Calculated properties

B on Ge's site next to a vacancy of Si in zinc-blende SiGe [F-43m] (an ordered alloy, charge 0, C3v symmetry, local vibrational mode: the 2nd highest of 3, in a phonon gap) was studied in r²SCAN (remark: may depend on the cell's size and k-points), where its angle of the motion from a ⟨111⟩ direction (for the defect's B) equals 1 degrees. The point defect P(i) in GaP (charge -1, C2 symmetry, local vibrational mode: the 3rd highest of 4 found about its light atoms, in a phonon gap) was studied in r²SCAN, where its angle of the motion from a ⟨111⟩ direction (for the defect's P) equals 6 degrees.